DFT results

Q: What does r²SCAN give for SnPtIrSrSi (P4/nmm, tetragonal)?
A: The net magnetization is 0.00 μ_B/atom.

Q: What does HSE06 give for Na2GeN2 (Ibam, orthorhombic)?
A: The net magnetization is 0.00 μ_B/atom.

Task: estimate the r²SCAN+U result for Cr5CoO9 (P-1, triclinic).
Answer: ΔHf -2.17 eV atom⁻¹

Task: estimate the r²SCAN+rVV10 result for CsTe4 (P2_1/c, monoclinic).
Answer: ρ_calc 5.27 g/cm^3, decomposition energy ΔEd (compound minus competing phases) 0 meV atom⁻¹ and cohesive energy of the solid 2.64 eV atom⁻¹

Task: estimate the r²SCAN result for Mg2BaSb2 (P-3m1, trigonal).
Answer: ρ_calc 4.39 g/cm^3
As measured, Mg2BaSb2 (P-3m1) has a density of 4.47 g/cm³ (Al2CaSi2 type, X-ray density).

Task: estimate the r²SCAN+U result for WFeHg2O6 (P-1, triclinic).
Answer: calculated minimum direct energy gap 2.45 eV

Q: What does HSEsol give for Tl3InCl6 (C2/m)?
A: The average volume per atom is 30.5 Å³/atom.

Q: What does PBEsol, at 300 K with vibrations give for Lu2PbSe4 (P2/m, monoclinic)?
A: The atomic volume at room temperature with phonon contributions (PBEsol) is 28.11 Å³/atom.